DFT results

cubic yttrium oxide, hydrogen interstitial neighboring a silicon atom occupying an yttrium lattice site, charge 0, C3 symmetry, local vibrational mode: the 2nd highest of 4, a bend or wag of H across its bond to Si, 2-fold degenerate; DFT-r2SCAN (remark: the structure may be metastable in r2SCAN); isotope shift of the harmonic wavenumber (D in place of the defect's H) -244.8 cm-1; harmonic H/D wavenumber ratio (D in place of the defect's H) 1.363
4H-silicon carbide, oxygen interstitial neighboring a magnesium atom occupying a silicon lattice site, 4H polytype, charge +1, Cs symmetry, local vibrational mode: the only one, mainly a stretch of C-O; DFT-r2SCAN; isotope shift of the harmonic wavenumber (¹⁸O in place of ¹⁶O at the defect's O) -27.5 cm-1; isotope shift of the harmonic wavenumber (¹³C in place of ¹²C at a C 1.33 Å from the defect's O) -27.4 cm-1
m-hafnium oxide, hydrogen interstitial neighboring a lanthanum atom occupying a hafnium lattice site, charge -2, C1 symmetry, local vibrational mode: the 3rd highest of 3; DFT-r2SCAN; isotope shift of the harmonic wavenumber (¹⁸O in place of ¹⁶O at an O 2.30 Å from the defect's H) -3.6 cm-1
cubic indium phosphide (F$\bar{4}$3m, no. 216), oxygen atom occupying a phosphorus lattice site neighboring a carbon atom occupying a phosphorus lattice site, charge 0, Cs symmetry, local vibrational mode: the 5th highest of 6; DFT-r2SCAN (remark: the structure may be metastable in r2SCAN); isotope shift of the harmonic wavenumber (¹⁸O in place of ¹⁶O at the defect's O) -19.6 cm-1
wurtzite gallium nitride, lithium interstitial neighboring a boron atom occupying a gallium lattice site, charge +1, Cs symmetry, local vibrational mode: the 2nd highest of 9; DFT-r2SCAN (remark: may lie within the host's longitudinal optical band); isotope shift of the harmonic wavenumber (⁶Li in place of ⁷Li at the defect's Li) 23.1 cm-1; isotope shift of the harmonic wavenumber (¹⁰B in place of ¹¹B at the defect's B) 3.3 cm-1; isotope shift of the harmonic wavenumber (¹⁵N in place of ¹⁴N at an N 1.79 Å from the defect's B) -7.6 cm-1
β-gallium oxide (C2/m, no. 12), zinc atom occupying a gallium lattice site neighboring a silicon atom occupying a gallium lattice site, charge 0, at a 4-fold site of Ga, C1 symmetry, local vibrational mode: the 2nd highest of 4, mainly a stretch of O-Si; DFT-r2SCAN (remark: its lab check passed, but had no case like this); isotope shift of the harmonic wavenumber (³⁰Si in place of ²⁸Si at the defect's Si) -10.0 cm-1; isotope shift of the harmonic wavenumber (¹⁸O in place of ¹⁶O at an O 1.65 Å from the defect's Si) -15.5 cm-1